| formula | system | functional | remark | ¹¹⁵In nuclear quadrupole coupling constant (C_Q) [MHz] |
|---|---|---|---|---|
| a-InGaZnO4 | In atom (bonded to 6 O; 3.91 Å from the defect) (the lower in coupling of 2 such) at an O vacancy holding one H (charge -1; as H on metal; the missing O was bonded to 2 In and 2 Zn; nearest metals In at 2.0 Å, Zn at 2.0 Å, In at 2.5 Å, Zn at 2.8 Å and Ga at 3.6 Å) | HSE06 on r2SCAN geometries | such values missed their lab check, which had only other elements; a learned potential made the glass; it may ionize in a larger cell; metals trap two of the electrons, and in HSE06 such forms are almost never as stable as charge +1; the sign means little, as η is near 1 | 113 |